Calculated properties

Crystal; System; Method; Remark; Adsorption free energy in the harmonic approximation at 200 °C and 10 Pa [eV]; Adsorption free energy in the harmonic approximation at 300 °C and 10 Pa [eV]; Adsorption free energy in the harmonic approximation at 400 °C and 10 Pa [eV]
Al(CH3CH(CH2)CH3)2(dmap) adsorbed on Al/Cu-terminated θ-CuAl2(101); dmap: 1-dimethylamino-2-propoxide; r²SCAN+rVV10//rev-vdW-DF2; the same calculation in rev-vdW-DF2 missed its lab check on binding energies; -0.38; -0.07; 0.23